compound  space group  system  functional  remark  maximum zone-center phonon frequency (no LO-TO splitting) [cm⁻¹]
BaGeAs2O8  #12  (001) biaxial strain, ε = -1%  SevenNet-l3i5+D3(BJ) (machine-learned potential)  without LO-TO splitting  887
CuAgIn4  P4/mmm  on the lattice of AuAgIn4  DFT (PBEsol)  without LO-TO splitting  142
MgCN2  #62  pressure: 3 GPa  DFT (PBEsol)  without LO-TO splitting  2165
Sn2GeSi2  #166  -  r2SCAN meta-GGA  without LO-TO splitting  402